We ran DFT-r2SCAN on Mn substituting for Si at the coincidence interface of Si-terminated CoSi2(111) with Ru(0001) (substituting on the most open Si site, one solute atom per 0.86 nm², matched at 7:13 surface cells, rotated by 5.2°, Ru strained by 2% and 2%) (remark: not checked against measurements; an idealized interface, with no sites tried inside the Ru) and found that its E_seg relative to a substitutional site in bulk CoSi2 (negative if bound) is -0.30 eV.
When Mo substituting for Si at the coincidence interface of Si-terminated CoSi2(111) with two sheets of graphene (one solute atom per 1.10 nm², matched at 3:7 surface cells, rotated by 10.9°, graphene strained by 0.1% and 0.1%) is calculated with rev-vdW-DF2 (remark: not checked against measurements; an idealized interface, with no sites tried inside the graphene), the lowest segregation energy, referenced to a substitutional site in bulk CoSi2 (negative values favour segregation) is -0.23 eV.
When the Ru_Si substitutional defect at the coincidence-site-lattice interface of Si-terminated CoSi2(111) with β-phase Si3N4(0001) (solute replacing Si, d = 2.3 Å from the interface plane, solute density 1/0.49 nm⁻², coincidence cell 4:1, twist 0°, ε(Si3N4) = -1.2%, -1.2%) is calculated with DFT-r2SCAN (remark: not checked against measurements; an idealized interface, with no sites tried inside the Si3N4; depends on the coverage, as the cell is narrow), the E_seg relative to a substitutional site in bulk CoSi2 (negative if bound) is -0.01 eV.
When titanium substituted for silicon at the coincidence interface between silicon-terminated CoSi2(111) and nitrogen-terminated WC-structured TaN(0001) (most open Si site substituted (one solute per 0.86 nm²), 7:12 commensurate cells, misorientation 10.9°, TaN strains -2.2% and -2.2%) is calculated with DFT-r2SCAN (remark: not checked against measurements; an idealized interface, with no sites tried inside the TaN; a lower structure may exist; the clean interface may be only metastable), the E_seg relative to a substitutional site in bulk CoSi2 (negative if bound) is -0.51 eV.
We ran DFT-PBEsol on Cl substituting for Co at the Σ11 (113)[1-10] symmetric tilt grain boundary in fluorite CoSi2 (one solute atom per 0.94 nm²) (remark: not checked against measurements; the solute relaxes over 1 Å off that site) and found that its lowest segregation energy, referenced to a substitutional site in bulk CoSi2 (negative values favour segregation) is -0.67 eV.